DFT results

According to r2SCAN meta-GGA, monoclinic Ti$_6$ZnGa$_2$ [C2/m] has an average net Bader charge per Ti atom of 0.62 e, an average net Bader charge per Zn atom of -0.90 e and an average net Bader charge per Ga atom of -1.40 e.
At the r2SCAN meta-GGA level, rhombohedral Ba$_3$CdPtO$_6$ [R$\bar{3}$c] shows an average net Bader charge per Ba atom of 1.55 e, an average net Bader charge per Cd atom of 1.18 e, an average net Bader charge per Pt atom of 1.45 e and an average net Bader charge per O atom of -1.21 e.
At the r2SCAN meta-GGA level, hexagonal MnAl$_5$ [P6$_3$22] shows an average net Bader charge per Mn atom of -0.51 e and an average net Bader charge per Al atom of 0.10 e.
According to r2SCAN meta-GGA, SrTcMnP2 [I-4m2] has an average net Bader charge per Sr atom of 1.43 e, an average net Bader charge per Tc atom of 0.12 e, an average net Bader charge per Mn atom of 0.71 e and an average net Bader charge per P atom of -1.13 e.
According to r²SCAN+rVV10, monoclinic PuBr$_4$ [C2/m] has an average net Bader charge per Pu atom of 2.06 e and an average net Bader charge per Br atom of -0.52 e.
According to r2SCAN meta-GGA, CaThSi2O7 [C2] has an average net Bader charge per Ca atom of 1.64 e, an average net Bader charge per Th atom of 2.85 e, an average net Bader charge per Si atom of 3.33 e and an average net Bader charge per O atom of -1.59 e.
According to r²SCAN+U, monoclinic Bi$_2$NiZrO$_6$ [P2$_1$/c] has an average net Bader charge per Bi atom of 1.93 e, an average net Bader charge per Ni atom of 1.35 e, an average net Bader charge per Zr atom of 2.62 e and an average net Bader charge per O atom of -1.30 e.
According to r²SCAN+rVV10, triclinic C$_{22}$H$_{34}$N$_2$Ni$_2$O$_{20}$ [P$\bar{1}$] has an average net Bader charge per N atom of -1.14 e, an average net Bader charge per H atom of 0.40 e, an average net Bader charge per Ni atom of 1.36 e, an average net Bader charge per C atom of 0.51 e and an average net Bader charge per O atom of -1.26 e.
At the r2SCAN meta-GGA level, tetragonal MnNi$_2$Cu [P4/mmm] shows an average net Bader charge per Mn atom of 0.62 e, an average net Bader charge per Ni atom of -0.29 e and an average net Bader charge per Cu atom of -0.04 e.
According to r2SCAN meta-GGA, trigonal Cu$_2$ScAlO$_4$ [P$\bar{3}$m1] has an average net Bader charge per Cu atom of 0.58 e, an average net Bader charge per Sc atom of 2.04 e, an average net Bader charge per Al atom of 2.58 e and an average net Bader charge per O atom of -1.45 e.
At the r2SCAN meta-GGA level, tetragonal La$_2$GeWO$_8$ [I$\bar{4}$] shows an average net Bader charge per La atom of 2.26 e, an average net Bader charge per Ge atom of 2.43 e, an average net Bader charge per W atom of 3.03 e and an average net Bader charge per O atom of -1.25 e.
According to r²SCAN+U, Ra2NiNpO6 [Fm-3m] has an average net Bader charge per Ra atom of 1.63 e, an average net Bader charge per Ni atom of 1.35 e, an average net Bader charge per Np atom of 2.70 e and an average net Bader charge per O atom of -1.22 e.
According to r2SCAN meta-GGA, tetragonal Ta$_2$Ru$_5$GaB$_2$ [P4/mbm] has an average net Bader charge per Ta atom of 1.48 e, an average net Bader charge per Ru atom of -0.57 e, an average net Bader charge per Ga atom of 0.39 e and an average net Bader charge per B atom of -0.26 e.
According to r2SCAN meta-GGA, tetragonal Ta$_4$Rh$_5$ [I4/mmm] has an average net Bader charge per Ta atom of 1.04 e and an average net Bader charge per Rh atom of -0.83 e.
According to r2SCAN meta-GGA, K2Zn(H2P2O7)2·2H2O [P-1] has an average net Bader charge per K atom of 0.91 e, an average net Bader charge per Zn atom of 1.47 e, an average net Bader charge per H atom of 0.65 e, an average net Bader charge per P atom of 3.87 e and an average net Bader charge per O atom of -1.50 e.
According to r2SCAN meta-GGA, Sr2PdSn6 [P-3m1] has an average net Bader charge per Sr atom of 1.35 e, an average net Bader charge per Pd atom of -0.75 e and an average net Bader charge per Sn atom of -0.33 e.
According to r2SCAN meta-GGA, tetragonal SrPd$_2$Sn$_2$ [I4/mmm] has an average net Bader charge per Sr atom of 1.45 e, an average net Bader charge per Pd atom of -0.77 e and an average net Bader charge per Sn atom of 0.04 e.
According to r2SCAN meta-GGA, tetragonal LaCePd$_6$ [P4/mmm] has an average net Bader charge per La atom of 1.47 e, an average net Bader charge per Ce atom of 1.50 e and an average net Bader charge per Pd atom of -0.49 e.
According to r2SCAN meta-GGA, Ca2Cu4ZnGe3 [P-4m2] has an average net Bader charge per Ca atom of 1.41 e, an average net Bader charge per Cu atom of -0.32 e, an average net Bader charge per Zn atom of 0.05 e and an average net Bader charge per Ge atom of -0.53 e.
According to r2SCAN meta-GGA, orthorhombic Ti$_2$Co$_7$ [Fmmm] has an average net Bader charge per Ti atom of 1.43 e and an average net Bader charge per Co atom of -0.41 e.
At the r2SCAN meta-GGA level, tetragonal LaNiAgGa$_2$ [P4/nmm] shows an average net Bader charge per La atom of 1.52 e, an average net Bader charge per Ni atom of -0.74 e, an average net Bader charge per Ag atom of -0.46 e and an average net Bader charge per Ga atom of -0.16 e.
At the r2SCAN meta-GGA level, trigonal PbBiMnO$_6$ [P$\bar{3}$1c] shows an average net Bader charge per Pb atom of 1.82 e, an average net Bader charge per Bi atom of 2.57 e, an average net Bader charge per Mn atom of 1.98 e and an average net Bader charge per O atom of -1.06 e.
According to r2SCAN meta-GGA, orthorhombic Ti$_5$C$_4$O [Immm] has an average net Bader charge per Ti atom of 1.79 e, an average net Bader charge per C atom of -1.89 e and an average net Bader charge per O atom of -1.42 e.
At the r2SCAN meta-GGA level, monoclinic Ag$_2$Zn$_3$Al$_7$ [P2/m] shows an average net Bader charge per Ag atom of -1.02 e, an average net Bader charge per Zn atom of -0.35 e and an average net Bader charge per Al atom of 0.44 e.
According to r²SCAN+rVV10, monoclinic Ag$_2$Hg$_7$P$_8$I$_6$ [C2/m] has an average net Bader charge per Ag atom of 0.37 e, an average net Bader charge per Hg atom of 0.33 e, an average net Bader charge per P atom of -0.05 e and an average net Bader charge per I atom of -0.43 e.
According to r2SCAN meta-GGA, monoclinic Cr$_4$Mn$_2$Ga$_3$N$_3$ [C2/c] has an average net Bader charge per Cr atom of 1.10 e, an average net Bader charge per Mn atom of 0.94 e, an average net Bader charge per Ga atom of -0.51 e and an average net Bader charge per N atom of -1.59 e.
According to r2SCAN meta-GGA, tetragonal NbAu$_4$Zn [P4/mmm] has an average net Bader charge per Nb atom of 1.19 e, an average net Bader charge per Au atom of -0.46 e and an average net Bader charge per Zn atom of 0.65 e.
According to r²SCAN+rVV10, tetragonal Ba$_8$As$_5$F [I$\bar{4}$] has an average net Bader charge per Ba atom of 1.27 e, an average net Bader charge per As atom of -1.85 e and an average net Bader charge per F atom of -0.91 e.
According to r2SCAN meta-GGA, Li4Sc3PuSe8 [R-3m] has an average net Bader charge per Li atom of 0.91 e, an average net Bader charge per Sc atom of 1.81 e, an average net Bader charge per Pu atom of 1.70 e and an average net Bader charge per Se atom of -1.35 e.
According to r²SCAN+rVV10, triclinic C$_{16}$H$_{12}$Br$_2$N$_4$Zn [P$\bar{1}$] has an average net Bader charge per Zn atom of 1.11 e, an average net Bader charge per C atom of 0.26 e, an average net Bader charge per N atom of -1.30 e, an average net Bader charge per H atom of 0.10 e and an average net Bader charge per Br atom of -0.63 e.
According to r2SCAN meta-GGA, SrNiAgGe [P4/nmm] has an average net Bader charge per Sr atom of 1.36 e, an average net Bader charge per Ni atom of -0.28 e, an average net Bader charge per Ag atom of -0.46 e and an average net Bader charge per Ge atom of -0.62 e.
According to r2SCAN meta-GGA, tetragonal Nb$_5$VRh$_2$ [P$\bar{4}$m2] has an average net Bader charge per Nb atom of 0.60 e, an average net Bader charge per V atom of 0.65 e and an average net Bader charge per Rh atom of -1.83 e.